Calculated properties

1. GaAuZr$_{2}$ (P4/mmm, no. 123): DFT (LDA) ΔE$_{f}$ -0.63 eV atom⁻¹
2. RuPtO4 (Cmmm): DFT-HSE06 (remark: without LO-TO splitting) top zone-centre optical mode 776 1/cm